DFT results

| Compound | Case | Method | Average O-Hf bond length to the surface before the kick [angstrom] | O-H bond length within the group before the kick [angstrom] | Q_Bader(group) before recoil [e] | net atomic charge from Bader analysis of the O atom about to be kicked [e] | Mean partial charge from Bader analysis on the hafnium attached to it before momentum transfer [e] |
|---|---|---|---|---|---|---|---|
| hydroxylated m-HfO2(-111) (terminal OH 2.3 nm⁻², bridging OH 2.3 nm⁻²) | recoil ejection of OH from the surface, kick along the outward normal to the group OH as a whole, which has 2 O-Hf bonds to the surface and whose O lies 1.22 Å below the highest atom, 1.31 nm² cell at 0 K | DFT-r2SCAN | 2.14 | 1.00 | -0.66 | -1.34 | 2.63 |